Crystal & Symmetry & Functional & Remark & E$_{f}$ [eV atom⁻¹] \\
\hline
NaLi5H4At2 & C222 & PET-MAD-S 1.6 (machine-learned potential) & - & -0.62 \\
monoclinic Ag1 Al1 O8 Te2 & C2/m & r2SCAN & - & -1.22 \\
monoclinic Cd1 Hg2 Se3 Te1 Zn1 & Cm & PET-OMAD-S (machine-learned potential) & - & -0.34 \\
trigonal Cd1 Pb2 S1 Te2 & P$\bar{3}$m1 & SCAN & doubtful: it includes the strain energy of another functional's geometry & -0.44 \\
Ti$_{2}$SiC MAX phase & - & HSE06 & - & -0.92 \\
monoclinic Al1 Zn2 & C2/m & PET-OMAD-S (machine-learned potential) & doubtful: it relaxed to a cell whose proportions differ from the given one's by over 8% & 0.02 \\
monoclinic Bi1 Mg4 N6 Sb1 & Cm & PBEsol & doubtful: two programs disagree under PBEsol & -0.29 \\
hexagonal Al1 Ba1 Sn1 & P$\bar{6}$m2 & PET-OMat-S (machine-learned potential) & - & -0.45 \\
orthorhombic As1 Ga1 In3 Sb3 & Pmm2 & r2SCAN & - & -0.25 \\
tetragonal N4 Nb1 Ta2 V1 & P4mm & MACE-MPA-0 (machine-learned potential) & not the ground state & -0.99 \\
monoclinic Mo5 S6 Se4 & Cm & r²SCAN+D3(BJ) & - & -0.94 \\
orthorhombic Cd3 S2 Se1 & Cmc2$_{1}$ & r²SCAN+SOC & - & -0.80 \\
Hf2CS & R-3m & HSE06 & doubtful: it includes the strain energy of another functional's geometry & -1.38 \\
rhombohedral C4 Si3 Ti1 & R3m & r²SCAN+rVV10 & doubtful: it includes the strain energy of another functional's geometry & -0.28 \\
CoCuGa2 & I-4m2 & PET-OMat-S (machine-learned potential) & - & -0.12 \\
monoclinic O6 Pb1 Sr2 Zr1 & Pm & HSE06 & - & -2.47 \\
monoclinic Ga2 S2 Te1 & Cc & r²SCAN+D3(BJ) & - & -0.69 \\
orthorhombic Au6 Ca2 Li1 Mg3 & Cmmm & OFR2 & - & -0.60 \\
rhombohedral Cd1 Mg1 Te3 Zn1 & R3m & LDA & - & -0.43 \\
tetragonal C5 Ta1 Ti4 & I4/m & PET-OMAD-S (machine-learned potential) & - & -0.94 \\
cubic Ge3 Sb4 & Fd$\bar{3}$m & r²SCAN+SOC & - & 0.35 \\
Mg5CdPt4Au2 & I4/mmm & PBEsol & - & -0.66 \\
rhombohedral Ga5 In2 P6 Sb1 & R3m & LDA & doubtful: it includes the strain energy of another functional's geometry & -0.28 \\
MgGaAlSe2Te2 & P1 & MS2 & doubtful: it includes the strain energy of another functional's geometry & -0.75 \\